{"compound": "YbBO₃", "space_group": "R3̄c", "system": "Si incorporated on the B sublattice (Si_{B}), 1 in 8", "method": "DSH", "remark": "4f levels left out; 4f moments left out", "theoretical gap between the highest occupied and lowest unoccupied levels [eV]": 4.146, "cell spin magnetic moment [μ_B]": 1, "max. atomic spin moment ms [μ_B]": 0.275}
{"compound": "Mg2CdZn2Se5", "space_group": "Imm2", "system": "(100) surface, 8.2 Å film", "method": "N12", "EA [eV]": 3.52}
{"compound": "CaPdCuZn", "space_group": "R3m", "method": "PET-OMat-S (machine-learned potential)", "remark": "without LO-TO splitting", "highest phonon wavenumber at q = 0 (without LO–TO splitting) [cm⁻¹]": 210}
{"compound": "Rh2O3(II)-type Al₂O₃", "system": "Zr incorporated on the Al sublattice (Zr_{Al}), 1 in 16", "method": "PET-OMat-S (machine-learned potential)", "remark": "doubtful: the cell isn't fully relaxed", "substitutional energy [eV]": 0.97}